| Compound | Case | Method | Remark | Mean cation Bader charge in cation plane 1 [e] | Mean cation Bader charge in cation plane 2 [e] | Mean cation Bader charge in cation plane 3 [e] | Mean cation Bader charge in cation plane 4 [e] | Mean cation Bader charge in cation plane 5 [e] | Mean cation Bader charge in cation plane 6 [e] |
|---|---|---|---|---|---|---|---|---|---|
| orthorhombic (Pca2_1) HfO2(111) ferroelectric capacitor with Ru(0001) electrodes at zero bias | 6 cation planes thick, hcp Ru strained to fit the film, abrupt single-domain model, polarization counted from cubic fluorite, polarized from bottom to top, with one O vacancy just under cation plane 6 from the bottom (by its place in the cubic fluorite), on a site that is fourfold in the bulk, one per 45 Å², neutral cell, planes counted from the interface that the polarization points away from | r²SCAN+rVV10 | not checked against measurements; the vacancy moved to another sort of site, and these values are for that one | 2.57 | 2.66 | 2.66 | 2.66 | 2.66 | 2.41 |
| shorted Hf0.5Zr0.5O2-based FeCAP (Pca21 phase, (111) orientation) with Pt(111) electrodes | 6 cation planes thick, ordered alloy, fcc Pt strained to fit the film, abrupt single-domain model, polarization counted from cubic fluorite, with Nb in place of all the outermost cations and 1/2 O added for each outermost cation at its top interface, polarized toward the top interface, planes counted from the interface that the polarization points away from | r²SCAN+rVV10 | not checked against measurements; an electrode reconstructed; the film became distorted at an interface | 2.62 | 2.67 | 2.67 | 2.68 | 2.66 | 2.70 |
| short-circuited W(110)/wurtzite AlN(0001)/W(110) capacitor | 8 cation planes thick, bcc W strained to fit the film, abrupt single-domain model, polarized from bottom to top, with one N vacancy in the layer of cation plane 4 from the bottom, one per 42 Å², neutral cell, planes counted from the interface that the polarization points away from | r²SCAN+rVV10 | not checked against measurements | 2.39 | 2.40 | 2.36 | 2.10 | 2.39 | 2.39 |
| a shorted capacitor of tetragonal (P4mm) PbTiO3 (001) between Au(001) electrodes | 17 cation planes thick, ending in TiO2, fcc Au strained to fit the film, abrupt single-domain model, planes counted from the interface that the polarization points away from | r²SCAN+rVV10 | not checked against measurements; the electrode is strained by up to 5.7% | 2.26 | 1.44 | 2.31 | 1.43 | 2.31 | 1.43 |